Q: What does GGA-PBE give for Ge on the Al site (Ge_Al) in Al2Os (I4/mmm, #139) (1-in-32 doping, with -1.6% equibiaxial strain parallel to (001))?
A: The theoretical widest gap near the Fermi level is 0.396 eV and the theoretical gap between filled and empty levels is 0.000 eV.

Q: What does HSE give for As on the S site (As_S) (next to 3 Zr) in ZrHfS2Se2 (P3m1, #156) (substituted fraction x = 1/8)?
A: The theoretical widest gap near the Fermi level is 0.620 eV and the theoretical gap between filled and empty levels is 0.000 eV.